Relaxed structures from a DFT study of the reaction SiH3CH3* → CH3* + SiH3* on Si-terminated tetragonal MoSi2(112) precovered with 8.1 Cl per nm²

They can include metastable forms and reference structures, such as a clean host or a free molecule. Learned potentials proposed many of the starting structures, and made any amorphous part.

A slab (Cl10Mo24Si60), relaxed in rev-vdW-DF2 with the first 48 atoms held:
94
Lattice="12.8556 0 0 -3.222 9.6417 0 0 0 27.5" pbc="T T F"
Si 3.178 3.18 6
Si 9.606 3.18 6
Si -0.039 6.394 6
Si 6.389 6.394 6
Si 3.172 9.608 6
Si 9.6 9.608 6
Si 5.609 2.397 6.673
Si 12.036 2.397 6.673
Si 2.392 5.611 6.673
Si 8.82 5.611 6.673
Si -0.825 8.825 6.673
Si 5.603 8.825 6.673
Mo 1.581 1.583 7.321
Mo 8.009 1.583 7.321
Mo 4.793 4.797 7.321
Mo 11.22 4.797 7.321
Mo 1.576 8.011 7.321
Mo 8.004 8.011 7.321
Si 3.982 0.769 7.968
Si 10.41 0.769 7.968
Si 0.765 3.983 7.968
Si 7.193 3.983 7.968
Si 3.977 7.197 7.968
Si 10.404 7.197 7.968
Si 3.196 3.199 8.641
Si 9.624 3.199 8.641
Si -0.02 6.413 8.641
Si 6.407 6.413 8.641
Si 3.191 9.627 8.641
Si 9.619 9.627 8.641
Mo 5.597 2.385 9.289
Mo 12.024 2.385 9.289
Mo 2.38 5.599 9.289
Mo 8.808 5.599 9.289
Mo -0.836 8.813 9.289
Mo 5.591 8.813 9.289
Si 1.57 1.571 9.937
Si 7.997 1.571 9.937
Si 4.781 4.785 9.937
Si 11.209 4.785 9.937
Si 1.564 7.999 9.937
Si 7.992 7.999 9.937
Si 4 0.787 10.609
Si 10.428 0.787 10.609
Si 0.784 4.001 10.609
Si 7.212 4.001 10.609
Si 3.995 7.215 10.609
Si 10.423 7.215 10.609
Mo 3.188 3.196 11.232
Mo 9.609 9.626 11.225
Mo 9.629 3.187 11.261
Mo -0.026 6.388 11.281
Mo 6.399 6.408 11.292
Mo 3.177 9.611 11.257
Si 5.585 8.813 11.842
Si 5.572 2.378 11.898
Si 12.041 2.364 11.891
Si 2.326 5.661 11.894
Si -0.835 8.845 11.893
Si 8.831 5.618 11.952
Si 1.619 1.605 12.523
Si 4.964 4.735 12.548
Si 7.982 1.641 12.58
Si -1.56 4.753 12.602
Si 1.6 8.064 12.729
Si 8.103 8.092 12.675
Mo 7.264 3.958 13.144
Mo -2.4 7.225 13.12
Mo 3.997 0.814 13.189
Mo 10.415 0.825 13.154
Mo 0.83 3.903 13.22
Mo 3.981 7.261 13.214
Si 9.629 3.123 13.842
Si -0.098 6.697 13.835
Si 6.335 6.918 13.8
Si 3.165 4.727 13.939
Si 5.253 9.358 14.241
Si 5.842 2.27 14.439
Si 9.419 9.296 14.401
Si 2.866 9.391 14.434
Si -0.588 2.114 14.467
Si 2.763 2.499 14.569
Si 9.826 5.367 14.616
Si -0.89 8.987 14.554
Cl 6.962 5.442 15.253
Cl 0.354 5.243 15.374
Cl 3.474 6.176 15.53
Cl 8.652 8.697 16.284
Cl 11.878 2.42 16.5
Cl 5.813 2.659 16.496
Cl 2.656 8.997 16.498
Cl 2.424 2.498 16.62
Cl -0.756 8.612 16.607
Cl 9.939 5.294 16.687
